DFT results

Compound, Symmetry, System, Functional, Remark, Result, experiment
DyRbSe2, "R-3m, rhombohedral", -, DFT (PBEsol), -, formation energy -1.70 eV/atom, -
Rh6Cu3AlIn2, "C2/m, monoclinic", -, PET-OMat-S (machine-learned potential), -, cell volume per atom 14.5 A^3/atom, -
Hf4WN4, "I4/m, tetragonal", ε_biax = +2.4% in the (100) plane, DFT (PBEsol), -, density of states within about 0.2 eV of the Fermi energy 0.197 states/eV per atom; strain-induced change in total energy 22.51 meV atom⁻¹; mean biaxial stress (tension positive) 12.02 GPa, -
Pb3CdTe4, "R-3m, rhombohedral", ε_biax = +2.4% in the (0001) plane, optPBE-vdW, -, computed Eg^dir 0.742 eV, -
GdY2Ag3In3, "Amm2, orthorhombic", ε_biax = -0.5% in the (001) plane, DFT (PBEsol), -, density of states within about 0.2 eV of the Fermi energy 0.456 states/eV per atom; spin polarization near EF -6.57 %; highest spin magnetic moment among all atomic sites 6.815 μB; strain-induced change in total energy 0.548 meV atom⁻¹; mean biaxial stress (tension positive) -0.686 GPa, -
CsTlZn2Sb2, P-3m1, -, HSE06 hybrid DFT, -, computed band gap 0.53 eV, -
Hf2GeSiO8, "I-4, tetragonal", ε_biax = +0.5% in the (001) plane, DFT (PBEsol), doubtful, directional harmonic mean hole mass ⟨1/mh*⟩⁻¹ 1.434 m₀, -
perovskite SrFeO3, -, -, rSCAN, -, density of states within about 0.2 eV of the Fermi energy 0.165 states/eV per atom; spin polarization near EF 16.74 %; highest spin magnetic moment among all atomic sites 3.359 μB, "ordered moment 2.7 μB (perovskite, for Fe, 77 K, helical spin structure)"
NaCuBi2O2Se2, "P-4m2, tetragonal", -, MACE-MPA-0 (machine-learned potential), without LO-TO splitting, highest Γ-point phonon frequency 393 cm-1, -
Ni3Cu3Ga2, Pmmm, -1.5% biaxial strain in the (010) plane, DFT (PBEsol), -, cell volume per atom 11.3 A^3/atom, -
W2ZnC, "R-3m, rhombohedral", -, r2SCAN meta-GGA, -, cell volume per atom 13.0 A^3/atom, -
Cu2BiAlSe4, "I-42m, tetragonal", -, r2SCAN meta-GGA, -, ρ 5.758 g/cm3; mean nearest-neighbor separation 2.466 angstrom; lattice parameter a 5.915 angstrom; c 11.19 angstrom; mean bond length between the Bi site and its 4 nearest neighbours 2.837 angstrom, -
CuBr2, "C2/m, monoclinic", -, DFT-LDA, -, density of states within about 0.2 eV of the Fermi energy 0.664 states/eV per atom; average Fermi velocity 3.525 10⁵ m/s, -
V5Mo4, "P-3m1, trigonal", using the Nb5Mo4 cell parameters, PET-OMat-S (machine-learned potential), -, bulk modulus B0 91 GPa, -
SnPt2S2Se4, "P3m1, trigonal", under uniaxial strain of +2.4% in the [1-100] direction, rev-vdW-DF2, -, density of states within about 0.2 eV of the Fermi energy 0.152 states/eV per atom; strain-induced change in total energy 4.067 meV atom⁻¹; σ_uniaxial (tensile > 0) 2.564 GPa, -
SrCF, C2/m, -, DFT (PBEsol), -, me* 0.88 m₀, -